An ordered monolayer of the sulfonic acid C12H26O3S (R-SO3H → RSO3* + ½ H2, R = dodecyl) on bare Ni(111) was studied in r²SCAN+rVV10 on rev-vdW-DF2 geometries (remark: this kind of calculation missed its lab check), where its most stable coverage by energy per molecule (among 3.21, 3.85 and 4.81) equals 3.21 molecules/nm².
Within r²SCAN+rVV10 on rev-vdW-DF2 geometries, an ordered monolayer of the alcohol C18H38O (R-OH → RO* + H*, R = octadecyl, H* on a surface anion) on ZrO₂(001) (monoclinic, clean surface) (remark: this kind of calculation missed its lab check) is found to have a surface coverage giving the lowest energy per molecule, out of 2.48 and 3.73 of 2.48 molecules/nm².
Within optB88-vdW on rev-vdW-DF2 geometries, an ordered monolayer of the carboxylic acid C13H10O2 (R-COOH → RCOO* + H*, R = biphenyl-4-yl, H* on a surface anion) on uncoated GaN(101̄0) substrate (remark: this kind of calculation missed its lab check) is found to have a most stable coverage by energy per molecule (among 2.43, 3.04 and 4.06) of 3.04 molecules/nm².
Within optB88-vdW on rev-vdW-DF2 geometries, an ordered monolayer of C6H6O (R-OH → RO* + ½ H2, R = phenyl) on uncoated RuAl(110) substrate (remark: this kind of calculation missed its lab check; r2SCAN+rVV10's magnetism here may be an artefact; at one density or more, a ring has leant over, and binds through its carbons) is found to have a surface coverage giving the lowest energy per molecule, out of 3.19 and 3.99 of 3.19 molecules/nm².